{"formula": "SnGe3", "sg": "C2/m", "xc": "DFT (LDA)", "formation energy [eV per atom]": 0.05}
{"formula": "Hf8C3N3", "sg": "C2/m, no. 12", "xc": "DFT-r2SCAN", "formation energy [eV per atom]": -1.35}
{"formula": "CdGa4As4S", "sg": "R3m, no. 160", "xc": "SCAN", "remark": "doubtful: it includes the strain energy of another functional's geometry", "formation energy [eV per atom]": -0.45}
{"formula": "La7Pt3", "sg": "P6_3mc, no. 186", "xc": "DFT-r2SCAN", "formation energy [eV per atom]": -0.85}